Within HSE06, K2FeRuS6 in R3m, rhombohedral (remark: doubtful: it includes the strain energy of another functional's geometry) is found to have an energy of mixing from KRuS3 and KFeS3 in the R-3m structure of -0.952 meV/atom.